Formula & Symmetry & Case & Functional & Remark & Result \\
\hline
Sr3V2O8 & C2/m & on the lattice of Ca3V2O8 & GGA-PBEsol & doubtful: two programs disagree under PBEsol & hole mass (harmonic mean over directions) 2.249 m_e \\
hexagonal close-packed Ar & - & - & rVV10 & doubtful & hole mass (harmonic mean over directions) 2.470 m_e \\
HgGeSe & Pmn21 & - & r²SCAN & doubtful: it relaxed to a cell whose proportions differ from the given one's by over 8% & hole mass (harmonic mean over directions) 0.542 m_e \\
SnZrO3 & Amm2 & +1% biaxial strain in the (010) plane & GGA-PBEsol & - & hole mass (harmonic mean over directions) 0.562 m_e; energy relative to the unstrained cell 1.354 meV/atom; mean in-plane stress, positive in tension 1.748 GPa \\